Calculated properties

Fe3 Si8 Tc1 in P4/mmm, tetragonal; r2SCAN meta-GGA; E_form: -0.19 eV atom⁻¹
half-Heusler HfIrBi, pair: Bi Hf; a learned potential, in random cells that it relaxed and DFT didn't; E_ord (MLIP energies, cells relaxed with the MLIP and not DFT): 226 meV per atom
Mn2FeTaO6 in R3; derived from the RPA on the spins' coupling (on r²SCAN+U's orbitals); E_FM − E_AFM for the lowest antiparallel configuration (RPA): 59 meV per magnetic atom
Ti3ZnC2 MAX phase; r2SCAN meta-GGA; volumetric mass density: 5.14 g cm⁻³; energy relative to the most stable decomposition products: 31 meV per atom; atomization energy per atom: 5.90 eV atom⁻¹; density of states at the Fermi energy: 0.33 per eV per atom
CaCu3Ni4O12 in Im-3; r2SCAN meta-GGA; net spin moment: 0.15 Bohr magnetons per atom
manganese distannide in I4/mcm, tetragonal; r2SCAN meta-GGA; E_form: 0.01 eV atom⁻¹ [observed: formation enthalpy = -27.4 kJ/mol, or -0.0947 eV/atom (tetragonal, 298 K)]
Al2 Be1 N4 Si1 in Pc, monoclinic; r2SCAN meta-GGA; computed energy gap: 5.74 eV
As1 Cu1 Mg1 in P4/nmm, tetragonal; the RPA on a reaction (on r²SCAN's orbitals, with some energies from r²SCAN) (remark: with the correction of another form of a product); energy released on reaction with solid S (RPA): 2.18 eV per S atom